[PBEsol] PdTe2 (palladium ditelluride) (space group P-3m1): Pd d-band centre (occupied states only) = -3.69 eV